{"formula": "WPt5", "sg": "P-62m, No. 189", "case": "ε = +3% along [1-100], all other strain components zero", "xc": "DFT (LDA)", "density of states within about 0.2 eV of the Fermi energy [states/eV per atom]": 1.123}
{"formula": "W2Nb", "sg": "Cmcm, No. 63", "case": "-2.4% (100) biaxial strain", "xc": "rMS-RPBEl", "density of states within about 0.2 eV of the Fermi energy [states/eV per atom]": 0.414}
{"formula": "SrLaAg2As2", "sg": "P-3m1, No. 164", "case": "cell parameters taken from SrLaAg2Sb2", "xc": "DFT-HSE06", "density of states within about 0.2 eV of the Fermi energy [states/eV per atom]": 0.375}
{"formula": "Zr2Ta2Au", "sg": "I4/mmm", "xc": "LDA+SOC", "density of states within about 0.2 eV of the Fermi energy [states/eV per atom]": 0.972}
{"formula": "CaLa2Te3", "sg": "P-3m1, No. 164", "xc": "DFT (LDA)", "density of states within about 0.2 eV of the Fermi energy [states/eV per atom]": 0.486}
{"formula": "MgIn3O", "sg": "Pm-3m", "xc": "DFT-HSE06", "density of states within about 0.2 eV of the Fermi energy [states/eV per atom]": 0.316, "single-crystal elastic constant C11 [GPa]": 48.79, "single-crystal elastic constant C12 [GPa]": 49.20, "single-crystal elastic constant C44 [GPa]": -8.54}
{"formula": "Au3Ag2", "sg": "Immm, No. 71", "xc": "MVS", "density of states within about 0.2 eV of the Fermi energy [states/eV per atom]": 0.243}
{"formula": "TaAu3", "sg": "P4/nmm, No. 129", "xc": "DFT-PBEsol", "density of states within about 0.2 eV of the Fermi energy [states/eV per atom]": 0.687}
{"formula": "CaRhCoP2", "sg": "I-4m2, No. 119", "case": "+3% [110]/[001] shear strain", "xc": "r2SCAN+rVV10", "density of states within about 0.2 eV of the Fermi energy [states/eV per atom]": 0.448, "spin polarisation of the electronic states near the Fermi level [%]": 25.43, "maximum spin magnetic moment on a single atom [μB]": 1.081, "total energy per atom referenced to zero strain [meV per atom]": 3.767, "shearing stress (τ) [GPa]": 2.726}
{"formula": "PdPt2Te3Se3", "sg": "R3, No. 146", "xc": "revTPSS", "density of states within about 0.2 eV of the Fermi energy [states/eV per atom]": 0.391}
{"formula": "HfFeNiSi2", "sg": "I-4m2, No. 119", "case": "uniaxial strain ε = -2.4% along [001]", "xc": "DFT-HSE06", "density of states within about 0.2 eV of the Fermi energy [states/eV per atom]": 0.293, "total energy per atom referenced to zero strain [meV per atom]": 6.839, "σ_uniaxial (tensile > 0) [GPa]": -7.211}
{"formula": "CuSc2O", "sg": "R3m", "xc": "r2SCAN-L", "density of states within about 0.2 eV of the Fermi energy [states/eV per atom]": 0.734, "Fermi-surface average of vF [10⁵ m/s]": 2.197}
{"formula": "BaAl2AuZn", "sg": "I4mm, No. 107", "xc": "rev-vdW-DF2", "density of states within about 0.2 eV of the Fermi energy [states/eV per atom]": 0.543}
{"formula": "Cu2InCoSe4", "sg": "I-42m, No. 121", "xc": "DFT (LDA)", "density of states within about 0.2 eV of the Fermi energy [states/eV per atom]": 0.612, "spin polarisation of the electronic states near the Fermi level [%]": -2.51, "maximum spin magnetic moment on a single atom [μB]": 1.819}
{"formula": "LaCuN", "sg": "P42/mmc, No. 131", "xc": "optB88-vdW", "density of states within about 0.2 eV of the Fermi energy [states/eV per atom]": 0.687}
{"formula": "PtPdCd", "sg": "C2/m, No. 12", "xc": "DFT-PBEsol", "density of states within about 0.2 eV of the Fermi energy [states/eV per atom]": 0.561, "Hill shear modulus [GPa]": 53.48, "Hill-averaged Young's modulus [GPa]": 145.9, "νH": 0.364, "longitudinal sound speed in the polycrystalline material [km s⁻¹]": 4.167, "polycrystalline shear wave velocity [km s⁻¹]": 1.928}
{"formula": "VWSe3Te", "sg": "P3m1", "case": "on the lattice of NbWSe3Te", "xc": "DFT (LDA)", "density of states within about 0.2 eV of the Fermi energy [states/eV per atom]": 0.394, "spin polarisation of the electronic states near the Fermi level [%]": -3.50, "maximum spin magnetic moment on a single atom [μB]": 0.623}
{"formula": "IrGaGe", "sg": "F-43m, No. 216", "xc": "PBEsol+SOC", "density of states within about 0.2 eV of the Fermi energy [states/eV per atom]": 0.558, "Fermi-surface average of vF [10⁵ m/s]": 6.427}
{"formula": "YScZnAg", "sg": "F-43m, No. 216", "xc": "LDA (VWN)", "density of states within about 0.2 eV of the Fermi energy [states/eV per atom]": 1.015, "Fermi-surface average of vF [10⁵ m/s]": 3.114}
{"formula": "In2Bi2Te5", "sg": "P-3m1, No. 164", "xc": "r2SCAN+D3(BJ)", "density of states within about 0.2 eV of the Fermi energy [states/eV per atom]": 0.336}
{"formula": "VRhZn", "sg": "P4/nmm, No. 129", "xc": "DFT-r2SCAN", "remark": "doubtful: the average over energy may be far from the value at the Fermi level itself, and can even change the other way", "density of states within about 0.2 eV of the Fermi energy [states/eV per atom]": 0.644}
{"formula": "Pd2AlGa", "sg": "P4/mmm", "xc": "DFT-PBEsol", "density of states within about 0.2 eV of the Fermi energy [states/eV per atom]": 0.333, "Fermi-surface average of vF [10⁵ m/s]": 9.109, "Hill shear modulus [GPa]": 42.19, "Hill-averaged Young's modulus [GPa]": 116.8, "single-crystal elastic constant C11 [GPa]": 243.0, "single-crystal elastic constant C12 [GPa]": 104.6}
{"formula": "orthorhombic Cu2GeSe3", "sg": "Imm2, No. 44", "xc": "WC", "density of states within about 0.2 eV of the Fermi energy [states/eV per atom]": 0.180}
{"formula": "ScHfIrRh", "sg": "F-43m", "xc": "DFT-PBEsol", "density of states within about 0.2 eV of the Fermi energy [states/eV per atom]": 0.635, "Fermi-surface average of vF [10⁵ m/s]": 5.051, "directionally averaged bare plasma frequency [eV]": 5.508, "⟨ρλ⟩ (orientational average) [10⁻¹⁶ Ω m²]": 9.768}